Relaxed structures from a DFT study of an O vacancy near the interface of HfO2 on Si(001)

They can include metastable forms and reference structures, such as a clean host or a free molecule. Learned potentials proposed many of the starting structures, and made any amorphous part.

A reaction's end (H5Hf39O89Si104, charge +1), relaxed in r2SCAN:
237
Lattice="10.8885 0 0 0 10.8885 0 -0.3885 -0.5417 31.6355" pbc="T T T"
O 1.326 9.344 0.144
O 1.208 4.136 0.239
Si 7.633 8.358 0.368
Si 0.164 10.48 0.406
Si 5.347 10.681 0.42
Si 2.419 3.061 0.527
Si -0.003 5.175 0.636
Si 7.445 3.163 0.717
Si 5.834 4.961 0.712
Si 2.385 8.21 0.678
Si 1.246 1.307 1.675
Si 9.321 9.465 1.675
Si 6.532 1.318 1.819
Si 9.311 4.012 1.901
Si 3.978 4.098 1.915
Si 6.696 6.78 1.888
Si 3.922 9.482 1.877
Si 1.142 6.733 1.961
Si 8.01 -0.034 3.095
Si 10.73 2.595 3.135
Si 2.554 0.006 3.173
Si 5.284 8.11 3.223
Si 10.625 8.14 3.188
Si 5.219 2.644 3.267
Si 2.59 5.431 3.265
Si 8.059 5.455 3.28
Si 9.355 1.292 4.527
Si 1.193 4.006 4.524
Si 1.155 9.511 4.511
Si 6.667 9.505 4.52
Si 3.879 1.306 4.622
Si 6.632 4.048 4.56
Si 3.914 6.792 4.619
Si 9.384 6.792 4.645
Si 5.294 -0.052 5.914
Si 10.698 -0.047 5.915
Si 2.527 2.685 5.948
Si 8.007 2.677 5.897
Si 5.273 5.402 5.944
Si 10.76 5.39 5.922
Si 2.519 8.159 5.914
Si 7.989 8.157 5.938
Si 1.162 1.321 7.283
Si 6.643 1.321 7.284
Si 3.904 4.045 7.309
Si 9.369 4.042 7.261
Si 1.204 6.765 7.302
Si 6.634 6.784 7.284
Si 3.91 9.492 7.268
Si 9.352 9.494 7.31
Si 2.551 -0.031 8.616
Si 10.712 2.694 8.643
Si 8.015 5.418 8.61
Si 5.255 8.126 8.638
Si 7.991 -0.034 8.672
Si 5.278 2.678 8.655
Si 2.559 5.412 8.683
Si 10.712 8.121 8.659
Si 3.886 1.315 10.006
Si 9.362 1.345 10.013
Si 1.179 4.038 10.032
Si 6.659 4.076 9.975
Si 9.354 6.748 10.021
Si 3.935 6.771 10.037
Si 1.214 9.494 9.988
Si 6.6 9.484 10.017
Si -0.129 -0.011 11.337
Si 8.017 2.744 11.348
Si 5.226 -0.042 11.38
Si 2.543 2.671 11.394
Si 5.305 5.391 11.378
Si 10.722 5.404 11.405
Si 2.564 8.145 11.369
Si 7.944 8.083 11.357
Si 6.578 1.423 12.63
Si 9.353 9.492 12.583
Si 3.934 4.028 12.728
Si 1.242 6.764 12.729
Si 1.194 1.321 12.796
Si 9.366 4.054 12.797
Si 6.623 6.725 12.807
Si 3.882 9.481 12.794
Si 7.988 0.042 13.81
Si 10.689 8.149 13.954
Si 5.265 2.692 14.14
Si 2.646 5.406 14.106
Si 5.22 8.079 14.147
Si 2.542 -0.032 14.198
Si -0.124 2.722 14.177
Si 7.995 5.367 14.206
Si 6.684 9.592 15.156
Si 9.24 1.316 15.308
Si 9.47 6.765 15.405
Si 1.118 9.418 15.432
Si 1.313 4.084 15.537
Si 3.956 1.302 15.583
Si 6.594 4.019 15.61
Si 3.922 6.721 15.649
Si 8.12 8.341 16.43
Si 10.327 10.6 16.565
Si 0.336 5.871 16.714
Si 1.981 7.621 16.665
Si 5.558 -0.012 16.752
Si 7.682 2.291 16.791
Si 2.916 2.962 16.924
Si 5.145 5.197 17.111
O 9.18 9.485 17.218
O 6.637 1.107 17.348
O 6.989 7.639 17.329
O 4.04 4.012 17.613
O 10.587 0.429 18.036
H 8.378 2.84 17.983
O 5.008 9.896 17.979
H 2.148 8.056 18.072
O -0.031 5.436 18.233
O 2.374 2.345 18.354
O 5.737 5.752 18.544
Hf 5.963 7.999 19.004
Hf 9.206 10.237 19.311
O 7.692 8.991 19.409
Hf 0.971 1.404 19.468
O 3.901 7.902 19.574
O 1.668 10.31 19.571
Hf 3.678 10.004 19.697
O 10.566 2.861 19.801
O 8.072 0.915 19.893
O 8.552 6.16 19.859
O 4.289 1.074 19.979
Hf 10.096 4.882 19.958
O 5.93 3.001 20.096
Hf 3.895 3.165 20.2
O 10.083 8.762 20.345
Hf 6.799 4.964 20.438
O 2.438 4.566 20.475
O 8.482 3.786 20.645
O 5.476 9.748 20.634
O 6.481 7.13 20.733
O 10.46 0.393 20.779
Hf 6.231 0.907 20.79
O 2.023 1.97 21.128
O 4.779 5.049 21.054
Hf 3.335 6.651 21.138
Hf 8.333 7.854 21.162
Hf 9.195 2.029 21.363
O 0.329 5.304 21.543
Hf 0.85 9.608 21.475
O 1.517 7.672 21.578
O 2.974 10.061 21.651
O 7.612 9.909 21.896
O 7.313 1.941 22.2
O 3.872 2.928 22.31
Hf 1.646 3.873 22.25
O 4.421 7.682 22.331
O 9.146 6.408 22.431
O 6.89 4.97 22.488
O -0.193 2.818 22.577
O 5.205 0.503 22.652
Hf 3.154 0.854 22.733
Hf 5.679 9.146 22.757
O 3.022 5.479 22.925
O 10.254 8.811 22.93
Hf 0.169 6.809 23.014
O 1.121 -0.077 23.169
Hf 4.998 4.556 23.218
O 7.398 7.976 23.247
O 9.202 0.768 23.423
H 1.962 2.245 23.666
Hf 8.602 9.734 23.735
O 0.878 5.064 24.043
Hf 7.84 6.012 24.021
Hf 0.117 1.463 24.084
Hf 6.799 1.503 24.12
O 5.946 3.248 24.371
O 1.667 7.763 24.353
O 6.662 10.373 24.427
O 3.268 -0.124 24.544
O 5.712 6.009 24.514
O 4.929 8.632 24.753
O 9.957 6.674 24.85
Hf 2.64 6.016 24.959
O 3.626 4.217 25.065
O 8.572 4.423 25.199
Hf 1.67 9.571 25.332
O 0.37 2.881 25.484
O 5.197 1.356 25.658
O 8.847 9.62 25.719
O 0.692 0.398 25.756
O 8.035 1.536 25.762
Hf 10.553 4.818 25.76
O 7.662 7.054 25.83
Hf 4.783 10.305 25.92
Hf 5.686 7.293 26.095
Hf 4.427 3.027 26.412
O 1.435 5.697 26.549
O 3.693 6.838 26.491
Hf 9.418 7.773 26.59
O 0.352 8.729 26.728
O 3.058 9.492 26.801
Hf 7.848 3.294 26.867
O 5.993 4.202 26.881
O 6.225 9.207 27.047
Hf 8.035 -0.131 27.335
Hf 0.532 1.835 27.345
O 2.551 2.692 27.34
O 9.847 3.393 27.309
O 9.911 5.996 27.509
O 9.846 0.517 27.861
O 4.506 0.31 27.964
O 7.124 1.699 28.027
Hf 2.4 6.693 28.148
O 6.151 6.738 28.097
O 8.921 8.916 28.225
O 1.457 0.232 28.525
O 4.777 2.953 28.748
O 7.88 4.313 28.736
O 3.727 5.28 28.661
Hf -0.059 9.743 28.712
Hf 5.903 4.896 28.883
Hf 3.135 9.943 28.861
Hf 10.144 4.63 29.018
O 1.639 8.482 29.006
O 0.569 2.978 29.075
O 6.94 -0.455 29.194
Hf 2.547 3.621 29.157
O 1.251 5.375 29.176
O 4.336 8.373 29.186
Hf 6.335 8.471 29.192
Hf 5.661 1.167 29.291
O 7.473 7.334 30.469
O 10.226 10.275 30.523
O 4.404 -0.088 30.618
O 2.808 2.415 30.729
O 5.386 4.859 30.786
H 7.248 2.286 30.863
O 9.804 5.126 30.896
H 2.651 6.996 31.153
O 6.065 8.985 31.543

A reaction's end (H5Hf39O89Si104, charge +1), relaxed in r2SCAN:
237
Lattice="10.8885 0 0 0 10.8885 0 -0.3885 -0.5417 31.6355" pbc="T T T"
O 1.33 9.348 0.143
O 1.228 4.138 0.24
Si 7.641 8.358 0.37
Si 0.163 10.48 0.415
Si 5.352 10.675 0.424
Si 2.436 3.059 0.524
Si 0.014 5.176 0.622
Si 7.454 3.153 0.718
Si 5.852 4.956 0.711
Si 2.386 8.212 0.679
Si 1.253 1.308 1.672
Si 9.325 9.462 1.684
Si 6.538 1.312 1.821
Si 9.322 4.015 1.889
Si 3.989 4.098 1.913
Si 6.703 6.778 1.888
Si 3.926 9.478 1.88
Si 1.145 6.733 1.96
Si 8.013 -0.037 3.101
Si 10.736 2.597 3.13
Si 2.557 0.004 3.174
Si 5.288 8.105 3.224
Si 10.628 8.135 3.192
Si 5.225 2.642 3.266
Si 2.595 5.429 3.262
Si 8.067 5.451 3.276
Si 9.359 1.293 4.525
Si 1.197 4.005 4.523
Si 1.158 9.509 4.512
Si 6.668 9.501 4.523
Si 3.882 1.305 4.621
Si 6.638 4.046 4.558
Si 3.916 6.789 4.62
Si 9.387 6.787 4.647
Si 5.294 -0.055 5.916
Si 10.699 -0.049 5.914
Si 2.529 2.683 5.947
Si 8.01 2.674 5.898
Si 5.276 5.398 5.943
Si 10.763 5.386 5.924
Si 2.52 8.155 5.915
Si 7.99 8.152 5.939
Si 1.163 1.319 7.283
Si 6.644 1.318 7.284
Si 3.905 4.042 7.309
Si 9.37 4.038 7.262
Si 1.205 6.762 7.304
Si 6.634 6.781 7.285
Si 3.91 9.489 7.27
Si 9.352 9.492 7.31
Si 2.548 -0.035 8.617
Si 10.711 2.689 8.645
Si 8.014 5.414 8.61
Si 5.253 8.122 8.64
Si 7.99 -0.039 8.673
Si 5.277 2.674 8.656
Si 2.558 5.408 8.684
Si 10.711 8.118 8.659
Si 3.883 1.311 10.007
Si 9.36 1.341 10.014
Si 1.177 4.034 10.034
Si 6.657 4.072 9.976
Si 9.351 6.745 10.021
Si 3.932 6.767 10.039
Si 1.21 9.491 9.988
Si 6.597 9.48 10.018
Si -0.134 -0.017 11.339
Si 8.013 2.739 11.349
Si 5.22 -0.048 11.381
Si 2.539 2.666 11.395
Si 5.301 5.386 11.38
Si 10.718 5.4 11.406
Si 2.559 8.141 11.369
Si 7.94 8.077 11.359
Si 6.571 1.418 12.63
Si 9.347 9.486 12.585
Si 3.93 4.023 12.731
Si 1.236 6.762 12.73
Si 1.19 1.314 12.798
Si 9.36 4.05 12.797
Si 6.617 6.72 12.809
Si 3.875 9.476 12.796
Si 7.977 0.034 13.81
Si 10.682 8.144 13.96
Si 5.26 2.685 14.143
Si 2.638 5.403 14.104
Si 5.211 8.073 14.149
Si 2.534 -0.039 14.204
Si -0.13 2.717 14.174
Si 7.988 5.361 14.208
Si 6.671 9.586 15.159
Si 9.23 1.31 15.3
Si 9.461 6.761 15.41
Si 1.108 9.412 15.442
Si 1.304 4.082 15.531
Si 3.952 1.295 15.585
Si 6.587 4.014 15.614
Si 3.912 6.715 15.652
Si 8.104 8.334 16.435
Si 10.308 10.594 16.564
Si 0.322 5.861 16.721
Si 1.97 7.61 16.671
Si 5.551 -0.02 16.762
Si 7.678 2.284 16.789
Si 2.905 2.96 16.914
Si 5.136 5.192 17.115
O 9.158 9.482 17.218
O 6.639 1.097 17.347
O 6.975 7.633 17.336
O 4.03 4.005 17.608
O 10.551 0.438 18.029
H 8.379 2.829 17.981
O 5.004 9.889 17.989
H 2.146 8.04 18.077
O -0.054 5.419 18.233
O 2.343 2.346 18.332
O 5.723 5.745 18.552
Hf 5.946 7.999 19.011
Hf 9.176 10.251 19.311
O 7.666 8.997 19.418
Hf 0.949 1.405 19.452
O 1.648 10.31 19.545
O 3.889 7.909 19.58
Hf 3.658 10.021 19.714
O 10.547 2.857 19.824
O 8.045 0.919 19.923
O 8.539 6.165 19.868
O 4.282 1.084 19.95
Hf 10.078 4.876 19.97
O 5.908 3.009 20.122
Hf 3.863 3.174 20.208
O 10.065 8.766 20.315
Hf 6.786 4.965 20.448
O 2.429 4.581 20.466
O 8.458 3.787 20.657
O 6.468 7.131 20.744
O 5.447 9.766 20.662
O 10.453 0.394 20.773
Hf 6.2 0.929 20.812
O 2.013 1.973 21.096
O 4.764 5.056 21.068
Hf 3.316 6.652 21.131
Hf 8.327 7.858 21.165
Hf 9.186 2.026 21.395
O 0.311 5.311 21.544
Hf 0.83 9.607 21.455
O 1.499 7.674 21.567
O 2.921 10.094 21.647
O 7.582 9.907 21.898
O 7.296 1.961 22.238
O 3.828 2.939 22.327
Hf 1.635 3.845 22.268
O 4.392 7.698 22.337
O 9.12 6.385 22.439
O 6.857 4.945 22.512
O -0.246 2.881 22.615
O 5.179 0.546 22.679
Hf 3.079 0.898 22.765
Hf 5.66 9.156 22.76
O 3.016 5.498 22.933
O 10.196 8.781 22.876
Hf 0.153 6.813 22.988
O 1.077 -0.158 23.223
Hf 4.954 4.569 23.212
O 7.378 7.973 23.25
O 9.272 0.737 23.316
Hf 8.594 9.768 23.706
Hf 0.186 1.469 24.036
Hf 7.814 6.015 24.004
Hf 6.709 1.504 24.116
O 0.883 5.114 24.057
O 1.648 7.809 24.348
O 5.832 3.247 24.436
O 6.657 10.377 24.421
O 5.676 6.008 24.523
O 3.26 -0.148 24.555
O 4.929 8.626 24.77
Hf 2.657 6.097 24.947
O 9.961 6.716 24.854
H 1.572 3.084 25.08
O 3.544 4.239 25.104
O 8.602 4.432 25.18
Hf 1.638 9.614 25.316
O 0.667 2.999 25.493
O 5.179 1.33 25.698
O 8.027 1.541 25.715
O 8.835 9.632 25.708
O 0.694 0.482 25.775
Hf 10.563 4.922 25.764
O 7.665 7.036 25.832
Hf 4.748 10.288 25.939
Hf 5.701 7.296 26.102
Hf 4.473 3.06 26.38
O 1.448 5.782 26.544
O 3.718 6.855 26.511
Hf 9.401 7.807 26.578
O 0.321 8.784 26.733
Hf 7.898 3.281 26.831
O 3.021 9.504 26.818
O 6.052 4.208 26.877
O 6.229 9.204 27.058
O 9.933 3.372 27.203
Hf 8.03 -0.129 27.323
Hf 0.586 1.792 27.432
O 2.585 2.673 27.37
O 9.919 6.012 27.501
O 9.846 0.513 27.875
O 4.503 0.287 27.991
O 7.134 1.695 28.003
O 6.18 6.733 28.111
Hf 2.445 6.709 28.163
O 8.905 8.917 28.232
O 1.448 0.234 28.576
O 4.818 2.959 28.739
O 7.955 4.285 28.713
O 3.773 5.278 28.666
Hf -0.078 9.725 28.727
Hf 5.954 4.885 28.879
Hf 3.135 9.931 28.885
Hf 10.161 4.617 28.996
O 1.628 8.478 29.012
O 0.576 2.977 29.104
O 1.285 5.363 29.146
O 6.948 -0.453 29.196
Hf 2.588 3.633 29.159
O 4.325 8.348 29.175
Hf 6.34 8.471 29.198
Hf 5.674 1.163 29.285
O 7.487 7.338 30.471
O 10.206 10.267 30.536
O 4.407 -0.101 30.621
O 2.83 2.417 30.727
O 5.437 4.848 30.78
H 7.251 2.279 30.861
O 9.844 5.128 30.868
H 2.648 6.997 31.151
O 6.066 8.978 31.539

A reaction's end (H5Hf39O89Si104, charge +1), relaxed in HSE06:
237
Lattice="10.8885 0 0 0 10.8885 0 -0.3885 -0.5417 31.6355" pbc="T T T"
O 1.329 9.351 0.174
O 1.198 4.131 0.273
Si 7.63 8.373 0.389
Si 0.167 10.486 0.417
Si 5.35 10.69 0.436
Si 2.414 3.065 0.548
Si -0.007 5.177 0.649
Si 5.836 4.963 0.732
Si 2.382 8.218 0.709
Si 7.442 3.169 0.758
Si 1.241 1.313 1.693
Si 9.321 9.475 1.69
Si 6.527 1.322 1.846
Si 9.309 4.022 1.923
Si 3.976 4.102 1.931
Si 6.692 6.789 1.902
Si 3.922 9.493 1.896
Si 1.135 6.736 1.978
Si 8.01 -0.029 3.112
Si 10.727 2.6 3.15
Si 2.55 0.013 3.189
Si 5.281 8.116 3.237
Si 10.618 8.145 3.2
Si 5.212 2.648 3.283
Si 2.587 5.436 3.277
Si 8.053 5.465 3.293
Si 9.352 1.298 4.539
Si 1.191 4.01 4.534
Si 1.151 9.514 4.519
Si 6.665 9.508 4.531
Si 3.873 1.312 4.636
Si 6.628 4.054 4.567
Si 3.909 6.798 4.629
Si 9.378 6.799 4.657
Si 5.29 -0.048 5.92
Si 10.695 -0.045 5.921
Si 8.002 2.682 5.902
Si 5.269 5.406 5.949
Si 10.756 5.394 5.927
Si 2.513 8.162 5.919
Si 7.984 8.161 5.947
Si 2.522 2.69 5.958
Si 1.157 1.323 7.287
Si 6.639 1.325 7.286
Si 3.9 4.049 7.313
Si 9.364 4.045 7.262
Si 1.2 6.768 7.305
Si 6.629 6.787 7.288
Si 3.905 9.495 7.27
Si 9.348 9.498 7.315
Si 2.546 -0.03 8.615
Si 10.705 2.695 8.642
Si 8.01 5.42 8.608
Si 5.249 8.128 8.637
Si 7.986 -0.031 8.671
Si 5.273 2.679 8.655
Si 2.554 5.415 8.683
Si 10.708 8.123 8.659
Si 3.881 1.315 10.001
Si 9.356 1.347 10.01
Si 1.173 4.039 10.026
Si 6.655 4.077 9.971
Si 9.349 6.748 10.016
Si 3.93 6.773 10.034
Si 1.208 9.495 9.984
Si 6.594 9.486 10.011
Si -0.136 -0.011 11.329
Si 8.012 2.746 11.341
Si 7.937 8.083 11.346
Si 5.22 -0.043 11.373
Si 2.535 2.67 11.382
Si 5.299 5.391 11.369
Si 10.716 5.403 11.397
Si 2.558 8.146 11.361
Si 6.572 1.423 12.618
Si 9.345 9.49 12.569
Si 3.927 4.025 12.712
Si 1.237 6.763 12.718
Si 1.188 1.32 12.784
Si 9.361 4.054 12.787
Si 6.618 6.725 12.793
Si 3.876 9.482 12.784
Si 7.981 0.039 13.794
Si 10.682 8.147 13.937
Si 5.258 2.691 14.122
Si 2.639 5.401 14.086
Si 5.214 8.077 14.13
Si 2.534 -0.033 14.184
Si -0.129 2.72 14.162
Si 7.989 5.368 14.189
Si 6.675 9.591 15.141
Si 9.236 1.311 15.287
Si 9.464 6.768 15.388
Si 1.108 9.413 15.412
Si 1.308 4.083 15.518
Si 3.95 1.303 15.561
Si 6.585 4.021 15.585
Si 3.917 6.712 15.621
Si 8.115 8.346 16.415
Si 1.976 7.611 16.633
Si 10.321 10.595 16.553
Si 5.548 -0.011 16.734
Si 0.327 5.867 16.693
Si 7.673 2.289 16.754
Si 2.912 2.962 16.904
Si 5.139 5.197 17.09
O 9.172 9.487 17.205
O 6.629 1.111 17.311
O 6.986 7.655 17.319
O 4.034 4.014 17.578
H 8.367 2.833 17.948
O 10.589 0.417 18.024
H 2.164 8.042 18.037
O 5.002 9.911 17.97
O -0.048 5.433 18.208
O 2.37 2.341 18.329
O 5.731 5.752 18.521
Hf 5.965 7.998 18.997
Hf 9.207 10.234 19.303
O 7.698 8.981 19.411
Hf 0.976 1.404 19.455
O 3.904 7.91 19.571
O 1.675 10.317 19.567
Hf 3.685 10.009 19.7
O 10.57 2.858 19.796
O 8.072 0.905 19.897
Hf 10.099 4.878 19.943
O 8.558 6.153 19.869
O 4.291 1.078 19.996
O 5.927 2.999 20.115
Hf 3.896 3.168 20.22
O 10.079 8.768 20.348
Hf 6.802 4.962 20.445
O 2.446 4.575 20.482
O 8.487 3.782 20.632
O 5.481 9.753 20.631
O 6.484 7.119 20.717
O 10.465 0.395 20.761
Hf 6.232 0.907 20.798
O 2.03 1.982 21.114
O 4.783 5.048 21.06
Hf 3.34 6.655 21.14
Hf 8.331 7.849 21.158
Hf 9.2 2.028 21.353
O 0.324 5.302 21.537
Hf 0.848 9.609 21.468
O 1.517 7.673 21.578
O 2.97 10.064 21.644
O 7.61 9.898 21.903
O 7.326 1.93 22.207
Hf 1.643 3.879 22.249
O 3.863 2.934 22.318
O 4.427 7.687 22.327
O 9.148 6.416 22.439
O 6.892 4.968 22.493
O -0.19 2.812 22.571
O 5.206 0.503 22.655
Hf 3.151 0.851 22.726
Hf 5.684 9.146 22.762
O 3.026 5.487 22.926
O 10.262 8.814 22.931
Hf 0.169 6.812 23.012
O 1.13 -0.066 23.155
Hf 4.998 4.561 23.224
O 7.4 7.972 23.245
O 9.216 0.757 23.425
H 1.966 2.249 23.663
Hf 8.603 9.731 23.734
O 0.883 5.068 24.041
Hf 7.844 6.011 24.026
Hf 0.121 1.463 24.079
Hf 6.787 1.5 24.124
O 5.928 3.241 24.377
O 1.664 7.763 24.357
O 6.666 10.372 24.422
O 3.273 -0.138 24.537
O 5.727 6.004 24.521
O 4.944 8.626 24.761
O 9.96 6.666 24.853
Hf 2.636 6.02 24.958
O 3.631 4.228 25.062
O 8.578 4.421 25.21
Hf 1.676 9.572 25.333
O 0.37 2.876 25.484
O 0.703 0.4 25.748
O 5.19 1.349 25.663
O 8.847 9.61 25.719
O 8.023 1.533 25.764
Hf 10.556 4.814 25.763
O 7.669 7.052 25.833
Hf 4.787 10.296 25.92
Hf 5.696 7.286 26.105
Hf 4.432 3.031 26.402
O 1.44 5.697 26.549
O 3.695 6.834 26.491
Hf 9.428 7.769 26.588
O 0.354 8.735 26.729
O 3.064 9.495 26.8
Hf 7.859 3.287 26.878
O 6.001 4.184 26.896
O 6.225 9.194 27.052
Hf 8.049 -0.14 27.339
Hf 0.544 1.831 27.342
O 2.563 2.69 27.34
O 9.859 3.393 27.312
O 9.923 5.991 27.51
O 9.86 0.511 27.858
O 4.522 0.292 27.971
O 7.146 1.688 28.04
Hf 2.408 6.679 28.148
O 6.154 6.728 28.11
O 8.939 8.917 28.222
O 1.467 0.225 28.523
O 7.886 4.306 28.738
O 3.736 5.265 28.663
Hf -0.049 9.741 28.715
O 4.786 2.938 28.759
Hf 5.905 4.88 28.895
Hf 3.143 9.936 28.857
Hf 10.156 4.625 29.021
O 1.65 8.474 28.997
O 0.581 2.975 29.067
O 6.951 -0.468 29.19
Hf 2.557 3.611 29.163
O 1.266 5.363 29.177
O 4.343 8.375 29.197
Hf 6.337 8.465 29.199
Hf 5.677 1.153 29.29
O 7.47 7.351 30.493
O 10.245 10.271 30.531
O 4.423 -0.081 30.63
O 2.795 2.425 30.751
O 5.399 4.837 30.801
H 7.249 2.289 30.906
O 9.818 5.114 30.9
H 2.647 7.006 31.186
O 6.067 8.996 31.568

A reaction's end (H5Hf39O89Si104, charge +1), relaxed in HSE06:
237
Lattice="10.8885 0 0 0 10.8885 0 -0.3885 -0.5417 31.6355" pbc="T T T"
O 1.331 9.353 0.173
O 1.215 4.131 0.275
Si 7.636 8.37 0.389
Si 0.165 10.484 0.426
Si 5.353 10.684 0.439
Si 2.428 3.062 0.547
Si 0.008 5.177 0.636
Si 5.853 4.957 0.731
Si 2.383 8.219 0.71
Si 7.45 3.159 0.758
Si 1.248 1.312 1.691
Si 9.323 9.471 1.698
Si 6.532 1.314 1.847
Si 9.319 4.024 1.912
Si 3.987 4.101 1.929
Si 6.699 6.786 1.902
Si 3.925 9.489 1.899
Si 1.138 6.734 1.977
Si 8.011 -0.034 3.117
Si 10.733 2.601 3.145
Si 2.553 0.01 3.189
Si 5.284 8.11 3.238
Si 10.621 8.139 3.204
Si 5.218 2.644 3.282
Si 2.592 5.432 3.274
Si 8.06 5.46 3.289
Si 9.356 1.297 4.537
Si 1.195 4.007 4.533
Si 1.153 9.51 4.519
Si 6.666 9.503 4.534
Si 3.876 1.309 4.636
Si 6.633 4.05 4.565
Si 3.912 6.793 4.628
Si 9.381 6.792 4.659
Si 5.29 -0.053 5.921
Si 10.695 -0.048 5.92
Si 8.004 2.677 5.902
Si 5.271 5.4 5.947
Si 10.759 5.388 5.928
Si 2.514 8.158 5.92
Si 7.984 8.155 5.948
Si 2.523 2.686 5.957
Si 1.157 1.319 7.286
Si 6.639 1.32 7.286
Si 3.901 4.044 7.312
Si 9.365 4.04 7.263
Si 1.2 6.763 7.306
Si 6.628 6.781 7.288
Si 3.905 9.49 7.271
Si 9.348 9.494 7.314
Si 2.543 -0.035 8.614
Si 10.704 2.689 8.643
Si 8.009 5.414 8.608
Si 5.247 8.122 8.638
Si 7.984 -0.037 8.672
Si 5.272 2.674 8.655
Si 2.553 5.409 8.683
Si 10.706 8.118 8.658
Si 3.879 1.31 10.001
Si 9.354 1.342 10.01
Si 1.172 4.033 10.027
Si 6.652 4.071 9.971
Si 9.346 6.744 10.015
Si 3.927 6.767 10.035
Si 1.205 9.491 9.983
Si 6.591 9.48 10.013
Si -0.14 -0.018 11.331
Si 8.008 2.739 11.341
Si 7.933 8.076 11.348
Si 5.214 -0.049 11.373
Si 2.533 2.663 11.383
Si 5.295 5.385 11.37
Si 10.712 5.398 11.397
Si 2.553 8.141 11.36
Si 6.566 1.417 12.617
Si 9.34 9.482 12.571
Si 3.923 4.019 12.714
Si 1.231 6.759 12.717
Si 1.185 1.312 12.785
Si 9.356 4.048 12.786
Si 6.612 6.719 12.795
Si 3.869 9.475 12.785
Si 7.97 0.029 13.793
Si 10.675 8.14 13.942
Si 5.253 2.683 14.123
Si 2.632 5.398 14.084
Si 5.205 8.069 14.132
Si 2.528 -0.042 14.189
Si -0.135 2.714 14.158
Si 7.983 5.361 14.191
Si 6.663 9.583 15.143
Si 9.228 1.304 15.279
Si 9.455 6.761 15.392
Si 1.099 9.405 15.42
Si 1.299 4.081 15.511
Si 3.947 1.294 15.563
Si 6.579 4.015 15.589
Si 3.907 6.705 15.623
Si 8.101 8.337 16.418
Si 1.965 7.599 16.639
Si 10.302 10.588 16.55
Si 5.543 -0.019 16.744
Si 0.314 5.855 16.701
Si 7.67 2.282 16.753
Si 2.902 2.959 16.891
Si 5.13 5.189 17.095
O 9.152 9.483 17.204
O 6.631 1.1 17.311
O 6.975 7.646 17.326
O 4.024 4.005 17.573
H 8.369 2.821 17.946
O 10.554 0.424 18.016
H 2.16 8.028 18.042
O 5.001 9.903 17.981
O -0.069 5.414 18.21
O 2.336 2.338 18.301
O 5.717 5.743 18.529
Hf 5.95 7.997 19.003
Hf 9.179 10.247 19.302
Hf 0.956 1.403 19.436
O 7.672 8.988 19.419
O 1.657 10.315 19.539
O 3.894 7.917 19.577
Hf 3.667 10.027 19.716
O 10.553 2.852 19.82
O 8.048 0.909 19.927
O 8.547 6.156 19.879
O 4.29 1.089 19.963
Hf 10.085 4.869 19.957
O 5.908 3.008 20.142
Hf 3.869 3.176 20.226
O 10.064 8.77 20.315
O 2.441 4.588 20.474
Hf 6.792 4.961 20.456
O 8.466 3.782 20.648
O 6.474 7.12 20.727
O 5.453 9.772 20.663
O 10.462 0.394 20.756
Hf 6.206 0.928 20.82
O 2.024 1.985 21.078
O 4.77 5.057 21.074
Hf 3.323 6.657 21.132
Hf 8.328 7.853 21.16
Hf 9.194 2.022 21.388
Hf 0.83 9.607 21.447
O 0.31 5.308 21.539
O 1.501 7.674 21.567
O 2.917 10.099 21.64
O 7.582 9.9 21.903
O 7.31 1.947 22.247
O 3.824 2.946 22.332
Hf 1.636 3.846 22.267
O 4.4 7.703 22.333
O 9.123 6.391 22.446
O 6.86 4.944 22.517
O -0.242 2.877 22.609
O 5.18 0.549 22.682
Hf 3.078 0.897 22.761
Hf 5.666 9.157 22.765
O 3.021 5.506 22.935
O 10.201 8.78 22.871
Hf 0.154 6.813 22.985
O 1.088 -0.161 23.22
Hf 4.954 4.576 23.217
O 7.382 7.972 23.246
O 9.298 0.728 23.31
Hf 8.598 9.77 23.702
Hf 0.202 1.47 24.028
Hf 7.819 6.018 24.009
Hf 6.694 1.504 24.12
O 0.886 5.118 24.058
O 5.814 3.243 24.443
O 1.645 7.809 24.352
O 6.663 10.378 24.415
O 3.267 -0.159 24.55
O 5.69 6.003 24.531
O 4.944 8.622 24.778
Hf 2.652 6.098 24.948
O 9.962 6.711 24.856
H 1.576 3.105 25.111
O 3.543 4.245 25.103
O 8.606 4.433 25.192
Hf 1.643 9.619 25.312
O 0.672 3.001 25.495
O 5.174 1.325 25.705
O 8.016 1.541 25.714
O 8.835 9.627 25.706
O 0.703 0.488 25.768
Hf 10.563 4.922 25.768
O 7.671 7.039 25.833
Hf 4.751 10.281 25.942
Hf 5.708 7.29 26.112
Hf 4.474 3.062 26.374
O 1.451 5.783 26.546
O 3.719 6.852 26.51
Hf 9.411 7.809 26.574
O 0.323 8.793 26.731
Hf 7.905 3.275 26.842
O 3.025 9.51 26.816
O 6.055 4.191 26.893
O 6.229 9.193 27.063
O 9.94 3.374 27.208
Hf 8.042 -0.136 27.327
Hf 0.595 1.789 27.434
O 2.593 2.673 27.373
O 9.927 6.01 27.501
O 9.858 0.509 27.874
O 4.517 0.272 27.997
O 7.153 1.685 28.014
O 6.181 6.724 28.124
Hf 2.451 6.698 28.164
O 8.922 8.921 28.226
O 1.455 0.229 28.573
O 7.961 4.28 28.714
O 3.779 5.265 28.669
Hf -0.069 9.725 28.729
O 4.824 2.945 28.755
Hf 5.953 4.87 28.892
Hf 3.141 9.926 28.879
Hf 10.167 4.616 29
O 1.636 8.472 29.003
O 0.584 2.977 29.098
O 1.296 5.354 29.149
O 6.956 -0.465 29.192
Hf 2.592 3.625 29.168
O 4.327 8.349 29.181
Hf 6.337 8.466 29.205
Hf 5.687 1.15 29.286
O 7.482 7.354 30.492
O 10.225 10.262 30.543
O 4.424 -0.095 30.631
O 2.814 2.428 30.749
O 5.448 4.827 30.796
H 7.251 2.282 30.904
O 9.855 5.117 30.874
H 2.645 7.006 31.184
O 6.066 8.987 31.562
